Computed values

r2SCAN meta-GGA predicts that Bi(BF4)F2 (P-42m) has a calculated band gap of 4.5 eV.

r2SCAN+rVV10 gives In₂TiCl₆ (Fm3̄m) a calculated band gap of 1.4 eV.

r2SCAN+D4 gives NbBr₂Cl₂ (Cm) a calculated band gap of 1.1 eV.

r2SCAN+rVV10 gives CuZnS₄ (P2₁/c) a calculated band gap of 0.0 eV.

HSE06 hybrid DFT predicts that KLuTe₂ (R3̄m) has a calculated band gap of 2.1 eV.

r2SCAN meta-GGA gives Ni₂Te (R3̄m) a calculated band gap of 0.0 eV.

G0W0 with spin-orbit coupling predicts that SrBiO2Br (Cmcm) has a calculated band gap of 4.7 eV.

HSE06 hybrid DFT gives BiCl₃ (P2₁/c) a calculated band gap of 4.1 eV.

HSE06 hybrid DFT gives LiCu₃O₂ (Ibam) a calculated band gap of 1.9 eV.

r2SCAN meta-GGA predicts that Li₇Ni₄Si₄ (P4̄3m) (without spin polarization) has a calculated band gap of 0.0 eV.

GGA-PBE predicts that Th₂Rh₃Si₅ (Ibam) has a calculated band gap of 0.0 eV.

evGW0 gives Rb₂LiScF₆ (Fm3̄m) a calculated band gap of 12.5 eV.

r2SCAN+U gives LiMn₄O₈ (Pm) a calculated band gap of 0.8 eV.

HSE06 hybrid DFT predicts that RbCdP₇ (P321) has a calculated band gap of 2.8 eV.

HSE06 hybrid DFT predicts that BeSiO₃ (Pbcm) has a calculated band gap of 7.6 eV.

r2SCAN+D4 predicts that YCI (C2/m) has a calculated band gap of 0.0 eV. In experiments on it, the band gap is 0 eV (a metal, no gap).

r2SCAN meta-GGA predicts that SbCl2F3 (Cm) has a calculated band gap of 3.1 eV.

r2SCAN meta-GGA predicts that Ag₅In₂O₆ (P3̄1m) has a calculated band gap of 0.0 eV.

HSE06 hybrid DFT gives Mg₃Be₂Te₅ (P2₁) a calculated band gap of 3.4 eV.

r2SCAN+U+rVV10 predicts that MnTcBr₆ (P312) has a calculated band gap of 1.4 eV.

r2SCAN meta-GGA predicts that LuPd₂Al (Fm3̄m) has a calculated band gap of 0.0 eV.

r2SCAN meta-GGA predicts that NaSn₄(PO₄)₃ (R3c) has a calculated band gap of 4.2 eV.

r2SCAN meta-GGA predicts that Al3O4F (Cmcm) has a calculated band gap of 5.8 eV.

HSE06 hybrid DFT gives Na₂CaSbH (P4/mmm) a calculated band gap of 1.1 eV.

r2SCAN meta-GGA gives LuSF (P4/nmm) a calculated band gap of 1.8 eV.

GGA-PBE gives Li₅Cu₃O₆(O₂)₂ (C2/m) a calculated band gap of 0.0 eV.

DD-r2SCANH with spin-orbit coupling predicts that K₂Cd(N₃)₄ (I4̄) has a calculated band gap of 6.6 eV.

GGA-PBE gives Li₂NiSi (F4̄3m) a calculated band gap of 0.0 eV.

HSE06 hybrid DFT predicts that BiOF (Pnma) has a calculated band gap of 4.6 eV. Measurements on BiOF (matlockite (PbFCl) type, P4/nmm) find a band gap of 3.6 eV.

r2SCAN meta-GGA gives GaB₂AsO₆ (C2) a calculated band gap of 4.9 eV.

HSE06 hybrid DFT predicts that Er3Ag3Sb4 (I-43d) (remark: 4f levels left out) has a calculated band gap of 0.9 eV.

HSE06 hybrid DFT predicts that Tl₄(CO₃)Cl₂ (Amm2) has a calculated band gap of 2.8 eV.